Simulation summary

Crystal; System; Theory; Remark; Quadrupole coupling C_Q of ¹¹⁵In [MHz]; Field-gradient asymmetry η
amorphous InGaZnO4 of low density (5.24 g/cm³); "In atom (neighbours O at 2.06, 2.07, 2.09 and 2.30 Å; H at 1.80 Å; nearest metal Zn at 2.98 Å; 1.8 Å from the defect) at an O vacancy holding one H (charge +1; as H on metal; the missing O was bonded to 2 In and 2 Zn; nearest metals In at 2.0 Å, Zn at 2.2 Å, In at 2.2 Å, Zn at 2.3 Å and Ga at 3.4 Å)"; LAK on r²SCAN geometries; "such values missed their lab check, which had only other elements; a learned potential made the glass"; -203; 0.28